* Mo₂N (space group I4₁/amd, No. 141), Au solute, rich limits set by the pure elements or spontaneous vacancies, ignoring other compounds: DFT (r2SCAN) (remark: not checked against measurements; the host's order may not be its lowest; the perfect host can distort, which makes this less sure; a lower, rearranged form of the interstitial may be missing; this route is in doubt) equilibrium activation energy of diffusion as an interstitial, from its most stable site (Mo-rich) 6.16 eV, equilibrium activation energy of diffusion as an interstitial, from its most stable site (N-rich) 6.18 eV
* a-In–Ga–Zn–O with cation ratio In:Ga:Zn = 1:3:2, O atom (bonded to 1 In, 2 Ga and 1 Zn at 1.91 to 2.20 Å), defect-free, quenched sample 5: LAK on r2SCAN geometries (remark: such values missed their lab check; a learned potential made the glass) quadrupole coupling C_Q of ¹⁷O 2.37 MHz
* CH₂CHCCH on Rh(211): optB88-vdW//rev-vdW-DF2 (remark: the same calculation in rev-vdW-DF2 missed its lab check on binding energies) harmonic free energy of adsorption at 10 Pa (200 °C) -2.22 eV, harmonic free energy of adsorption at 10 Pa (300 °C) -1.92 eV, harmonic free energy of adsorption at 10 Pa (400 °C) -1.61 eV
* CCHCHCHC(C)CC* dissociation into CCHCHCHCC* and C2* on Mo(321): harmonic transition-state theory on r2SCAN+rVV10//rev-vdW-DF2 (remark: the same calculation in rev-vdW-DF2 missed its lab check on barriers) log10 of the forward rate constant in s⁻¹ (200 °C) 9.7, log10 of the forward rate constant in s⁻¹ (300 °C) 10.3, log10 of the forward rate constant in s⁻¹ (400 °C) 10.8, log10 of the backward rate constant in s⁻¹ (300 °C, per site at unit coverages) 2.2
* bare W(110), reaction [S]* + HfCp(NMe2)3 → NMe2* + [S]Hf(C5H5)(NMe2)2* (HfCp(NMe2)3 = (cyclopentadienyl)tris(dimethylamido)hafnium) at a full inhibitor layer of butanethiol (bound by BuSH → C4H9* + S* + ½ H2; 2.7 per nm²), 1.48 nm² cell, gas at 10 Pa: transition-state theory on optB88-vdW//r2SCAN+rVV10 (remark: not checked against measurements; from a constrained structure, not a true saddle; the product can fall back, so it assumes a further step that takes 1 s; with estimated vibrations) log10 of the net rate per site in s⁻¹, ignoring competing reactions (150 °C) -20.3, log10 of the net rate per site in s⁻¹, ignoring competing reactions (250 °C) -20.3, log10 of the net rate per site in s⁻¹, ignoring competing reactions (350 °C) -20.2
* baddeleyite-type HfO₂, Hᵢ-Oᵢ pair, charge +1, at a 3-fold site of O, C1 symmetry: DFT (r2SCAN) bond length H-O (at the defect) 0.975 Å, distance H···O (to the nearest acceptor that the defect's H faces) 1.88 Å, bond length O-O (at the defect) 1.490 Å, net spin moment 0 μB
* hcp Ti, titanium-vacancy-assisted migration of titanium-site zinc, path: the lowest for long-range travel within one plane: DFT (r2SCAN) migration barrier 0.91 eV
* [Cu(C₂H₄NO₂)(H₂O)](aq) + C₂H₄NO₂⁻(aq) ⇌ [Cu(C₂H₄NO₂)₂]⁻(aq) + H₂O, ligand, in any protonation state: glycinate: ωB97M-V/SMD//B3LYP-D4 with no outer waters (remark: this method missed its lab check; the method's mean absolute error on like measurements is 8.1 log units) log10 of the binding constant at 25 °C 6.4, standard Gibbs energy of reaction at 25 °C -36.8 kJ/mol
* OH-covered Cu₂O(100) (5.6 bridging OH per nm²), a model for native Cu oxide, tetrakis(dimethylamido)hafnium adsorbed on a full inhibitor layer of 3-hexyne (bound by hexyne + H* → C6H11*; 2.8 per nm²), less one molecule per cell,, 1.43 nm² cell, gas at 10 Pa: transition-state theory on HSE06-D3(BJ)//r2SCAN+rVV10 (remark: not checked against measurements; with estimated vibrations) log10 of the equilibrium fractional coverage by the intact molecule, ignoring reactions (250 °C) -7.5
* Si(001)-2×1 with all other surface sites capped by H, band of the scissor of SiH2 bonded to Cl and Sn (one mode per cell) at the reacting site after the step SiH2Cl2(g) → SiH2Cl* + Cl* (at the two atoms of one dimer (bare Si and bare Sn)), 2.4 nm² cell: r2SCAN+rVV10 (remark: not checked against measurements; this method's intensities are noisy on Si and Ge, and weak ones by twofold or more; the product may have lower forms) infrared intensity (per cell, field normal to the surface) 23 km/mol
* water interstitial (H2O or 2 OH) in a-InGaZnO₄ (quench rate 270 K ps⁻¹), charge 0, as two hydroxyls, with O bonded to Ga at 1.99 Å, Zn at 2.02 Å, Zn at 2.03 Å, and O bonded to Ga at 2.03 Å, In at 2.26 Å, In at 2.46 Å: DFT (r2SCAN) (remark: a learned potential made the glass) highest harmonic wavenumber of the defect's atoms, with the host held 3238 cm-1, mean Bader charge of that O -1.31 e
* gaseous TiCp, name: (cyclopentadienyl)titanium: ωB97M-V//ωB97X-D3(BJ) (remark: a ground state's spin is unsure) Ti 4s share of the extra electron's orbital in the relaxed anion 77 %, Ti 3d share of the extra electron's orbital in the relaxed anion 4 %, share of the extra electron's orbital in the relaxed anion that lies outside the free atoms' occupied shells 18 %, root-mean-square radius of the extra electron's orbital in the relaxed anion 2.8 Å
* gas-phase reaction Ca(OiPr)2 → Ca(OH)(OiPr) + propene: CCSD(T)//PBE0-D3(BJ) (remark: not checked against measurements) reaction enthalpy at 298 K 60.3 kJ/mol
* interstitial H in amorphous In-Ga-Zn oxide (In:Ga:Zn = 2:2:1), mean over samples: DD-PBE0 (remark: a learned potential made the glass; not checked against measurements; some of its traps are shallow in r2SCAN, and may ionise in a larger cell) transition level below conduction band (+1/-1, between each charge's most stable site) -0.15 eV
* Ru (space group P63/mmc), cleavage on the (11-20) plane, cut between atomic planes 1.35 Å apart: DFT (r2SCAN) (remark: r2SCAN probably overstates the clean faces' magnetism) rigid separation energy (at a rigid opening of 1.4 Å) 5.023 J/m², rigid separation energy (at a rigid opening of 1.9 Å) 5.995 J/m², rigid separation energy (at a rigid opening of 2.6 Å) 6.748 J/m², rigid separation energy (at a rigid opening of 3.6 Å) 7.165 J/m², rigid separation energy (rigidly separated, far apart) 7.306 J/m²
* gas-phase negative ion formation via e⁻ + InCl₂ → InCl + Cl⁻: B2GP-PLYP-D3(BJ)//ωB97X-D3(BJ) (remark: not checked against measurements) thermochemical threshold energy at 0 K -1.75 eV
* LaRu2P2 (space group I4/mmm), r2SCAN structure: r2SCAN + Boltzmann transport with a constant mean free path (remark: not checked against measurements) transverse orbital magnetoresistance Δρ/ρ (averaged over three axes, with field times mean free path at 100 T nm) 0.38 %, transverse orbital magnetoresistance Δρ/ρ (averaged over three axes, with field times mean free path at 1000 T nm) 16 %, longitudinal orbital magnetoresistance Δρ/ρ (averaged over three axes, with field times mean free path at 100 T nm) 0.18 %, longitudinal orbital magnetoresistance Δρ/ρ (averaged over three axes, with field times mean free path at 1000 T nm) 8.3 %
* β polymorph of Si₃N₄ with 4.5 NH₂ and 4.5 NH per nm² on its (10-10) facet, recoil ejection of NH2 from the surface, kick along the outward normal to the group NH2 as a whole, which has 1 N-Si bond to the surface and whose N lies 0.52 Å below the highest atom, 1.32 nm² cell at 0 K, one trajectory after a recoil of 5.418 eV: r2SCAN molecular dynamics greatest force pulling the NH2 back 3.87 eV/Å, rise of the NH2 at the greatest force 0.440 Å, angle of its flight from the normal (as the NH2 comes clear) 11 degrees, kinetic energy of its lateral motion (as the NH2 comes clear) 0.02 eV, kinetic energy of its rotation and vibration (as the NH2 comes clear) 0.04 eV, kinetic energy of the slab (as the NH2 comes clear) 0.33 eV
* α-cristobalite SiO₂(101) surface with 4.9 single silanol groups per nm², band of the bend of OH bonded to Si (mixed with the Si-O stretch of OH bonded to Si; motion of the slab's own bonds; 4 modes per cell) at the reacting site before the step O-H* + SiMe2(NMe2)2 → O-SiMe2(NMe2)* + HNMe2, 1.6 nm² cell: rev-vdW-DF2 (remark: not checked against measurements) infrared intensity (per cell, field normal to the surface) 88 km/mol
* pseudomorphic Co on Rh(111): rev-vdW-DF2 (remark: the same calculation in r2SCAN+rVV10 missed its lab check on wetting) energy per atom to add monolayer 1 from the unstrained bulk metal (negative if it wets) 0.23 eV, energy per atom to add monolayer 2 from the unstrained bulk metal 0.04 eV, energy per atom to add monolayer 3 from the unstrained bulk metal 0.23 eV, change in surface energy from the first monolayer, against the bulk metal 0.59 J/m², binding energy per atom of the first monolayer against free atoms (positive if bound) 4.94 eV, energy per atom to bury the first monolayer under the substrate's top layer -0.24 eV
* bond scission in Co(CO)(NO)* to give Co(NO)* and CO* on the CoSi(100) slab terminated by Co and Si and precovered with silicon at 15.4 atoms/nm², 1.17 nm² cell: RPBE//rev-vdW-DF2 (remark: the surface itself rearranges) reverse activation barrier from the separately adsorbed products 0.75 eV
* the gas-phase reaction Ti(OMe)3(SMe) → Ti(OMe)3 + SMe: PBE0-D3(BJ) (remark: not checked against measurements) bond dissociation enthalpy at 298 K 274.9 kJ/mol, reaction entropy at 298 K and 1 bar 193 J/(mol K)
* the aqueous reaction H3PO4 + [Ga(OH)3(NH2)]⁻ → NH3 + [P(O)(OH)2(OGa(OH)3)]⁻, undissociated molecules at 1 mol/L in pure water, no explicit solvent: ωB97M-V/C-PCM//B3LYP-D4 (remark: checked against only a few measurements) Gibbs energy of reaction at 25 °C -117.5 kJ/mol
* polar orthorhombic (Pca21) Hf0.5Zr0.5O2 with Ge on 6.25% of the cation sites, (111) film at +2% biaxial strain, one quasi-random Hf15Zr15Ge2O64 cell, uniform polarization reversal with the polar and spacer layers swapping roles: DFT (PBEsol) (remark: not checked against measurements; another path to the same state is lower) switching barrier 36.4 meV per formula unit
* gaseous SiH2(NHtBu)2, name: bis(tert-butylamino)silane (BTBAS): ωB97X-D3(BJ) zero-point energy 8.087 eV
* gas-phase reaction CH3CH2OH + SiH(OSiH3)3 → H2 + Si(OSiH3)3(OCH2CH3), second reactant: a molecular model of a hydride; surface modeled: silica: ωB97M-V//ωB97X-D3(BJ) (remark: not checked against measurements) activation enthalpy at 298 K (from separated reactants, singlet path) 104.9 kJ/mol
* NbF₂* on Si-terminated NbSi₂(10-12): rev-vdW-DF2 (remark: this method missed its lab check; the surface itself rearranges) formation energy (against Nb(s), HF(g) and H2(g)) -2.73 eV
* free pair of neutral phosphorus and cesium atoms, lowest electronic state found, relative to the separate atoms: scalar-relativistic CCSD(T) (remark: not checked against measurements) interaction energy (1.6 Å apart) 16.09 eV, interaction energy (1.8 Å apart) 6.985 eV, interaction energy (2 Å apart) 2.956 eV, interaction energy (2.2 Å apart) 1.180 eV, interaction energy (2.4 Å apart) 0.403 eV, interaction energy (2.6 Å apart) -0.368 eV
* F-adsorbed IrSi(011) (Si termination, axis order b < a < c), 1.57 nm² cell: RPBE//rev-vdW-DF2 (remark: not checked against measurements; the surface itself rearranges) mean formation energy per adsorbate (5.7 per nm², against F2(g)) -3.89 eV, mean formation energy per adsorbate (6.4 per nm², against F2(g)) -3.78 eV
* one Ru atom on free-standing pristine monolayer h-BN, at 2% biaxial tension: HSE06+rVV10 on r2SCAN+rVV10 geometries (remark: the same calculation in r2SCAN+rVV10 missed its lab check) binding energy (at its deepest site, against the free atom, positive if bound) 0.98 eV, energy relative to the free atom (at the transition state for passing through) 4.71 eV
* bare Si(100), with buckled dimers (p(2×2)) versus methylated amorphous SiO2 (a model of SiOCH), with 2.8 Si-CH3 and 1.4 OH per nm², initial uptake of SiH4 with no inhibitor, precursor at 10 Pa: transition-state theory on rev-vdW-DF2//r2SCAN+rVV10 (no better than guessing on published processes) (remark: this method missed its lab check on sticking probabilities; first steps on ideal surfaces, not a film's selectivity; one patch of a glass that a learned potential made; the slab may have a lower form; this approach missed its lab check on selectivity) log10 of the uptake rate on bare Si over that on SiOCH (400 °C) 9.9, log10 of the uptake rate on bare Si over that on SiOCH (500 °C) 8.3
* gas-phase dissociative electron attachment e⁻ + AlMeF2 → AlF2⁻ + CH3: B2GP-PLYP-D3(BJ)//ωB97X-D3(BJ) (remark: not checked against measurements) thermochemical threshold energy at 0 K 1.67 eV